DFT results

LiGaH4 (I41/a) | r²SCAN+rVV10 | scattering efficiency of the strongest Raman line between 1500 and 3000 cm⁻¹ 1853.8 10⁻⁹ per cm and steradian